| formula | functional | remark | ΔEv (film relative to the substrate) [eV] | ΔEc (film relative to the substrate) [eV] |
|---|---|---|---|---|
| AgGaTe2(110) (I-42d) deposited on AgAlTe2(110) (I-42d) | r2SCAN+rVV10 | not checked against measurements | 0.25 | -0.72 |